HfMo5 (#123)
functional: LDA
DOS within ~0.2 eV of EF: 0.537 states/eV per atom

Mg2NiN2 (#12)
functional: MS-B86bl
DOS within ~0.2 eV of EF: 0.143 states/eV per atom

ScZr3Sn2 (#115)
functional: r2SCAN
DOS within ~0.2 eV of EF: 0.828 states/eV per atom
ħω_p (directional average): 3.061 eV
bare in-plane plasma frequency ωp,ab: 3.501 eV
intraband plasma energy for polarisation parallel to the c axis: 1.893 eV
directionally averaged resistivity–mean free path product: 17.30 10⁻¹⁶ Ω m²
basal-plane ρλ: 13.57 10⁻¹⁶ Ω m²

RhPt4Al5 (#83)
functional: PBEsol+SOC
remark: doubtful
DOS within ~0.2 eV of EF: 0.324 states/eV per atom

SrPdSi3 (#107)
functional: HSE06
DOS within ~0.2 eV of EF: 0.281 states/eV per atom

Ta2AlC (#160), same cell size and shape as V2AlC
functional: HSE06
DOS within ~0.2 eV of EF: 0.200 states/eV per atom
Fermi velocity averaged over the Fermi surface: 8.145 10⁵ m/s

Ta2GaC (R3m)
functional: r2SCAN
DOS within ~0.2 eV of EF: 0.327 states/eV per atom
Fermi velocity averaged over the Fermi surface: 5.785 10⁵ m/s
ħω_p (directional average): 5.122 eV
bare in-plane plasma frequency ωp,ab: 6.005 eV
intraband plasma energy for polarisation parallel to the c axis: 2.563 eV
directionally averaged resistivity–mean free path product: 13.09 10⁻¹⁶ Ω m²

manganese phosphide (#63)
functional: HSE06
DOS within ~0.2 eV of EF: 0.263 states/eV per atom
Fermi velocity averaged over the Fermi surface: 2.105 10⁵ m/s

CdIr2Ge2 (#139)
functional: PBEsol
DOS within ~0.2 eV of EF: 0.284 states/eV per atom
elastic stiffness coefficient c11: 186.3 GPa
elastic stiffness coefficient c12: 169.2 GPa
elastic stiffness coefficient c13: 113.5 GPa
elastic stiffness coefficient c33: 239.8 GPa
elastic stiffness coefficient c44: -1.65 GPa

NbTa2Mo3 (Cmm2)
functional: SOGGA
DOS within ~0.2 eV of EF: 0.702 states/eV per atom

V2NiSi2 (#71), same cell size and shape as Nb2NiSi2
functional: PBEsol
DOS within ~0.2 eV of EF: 0.589 states/eV per atom

CrSnO2 (#194), under biaxial strain of -0.75% in the (11-20) plane
functional: r2SCAN+rVV10
DOS within ~0.2 eV of EF: 0.100 states/eV per atom
spin polarisation in the vicinity of the Fermi level: 4.64 %
largest atomic spin magnetic moment: 2.612 μB
strain energy: 1.311 meV atom⁻¹
average of the two in-plane principal stresses (tension taken as positive): -2.281 GPa

TaMo5 (#123)
functional: r2SCAN
DOS within ~0.2 eV of EF: 0.522 states/eV per atom
ħω_p (directional average): 7.250 eV
bare in-plane plasma frequency ωp,ab: 7.375 eV
intraband plasma energy for polarisation parallel to the c axis: 6.994 eV
directionally averaged resistivity–mean free path product: 8.007 10⁻¹⁶ Ω m²
basal-plane ρλ: 7.955 10⁻¹⁶ Ω m²

Ta2TiNb3 (#166)
functional: WC
DOS within ~0.2 eV of EF: 1.091 states/eV per atom

Y3PdZn2 (#164)
functional: r2SCAN
DOS within ~0.2 eV of EF: 0.513 states/eV per atom

Mo6PtRh (Pm-3)
functional: LDA
remark: doubtful
DOS within ~0.2 eV of EF: 1.102 states/eV per atom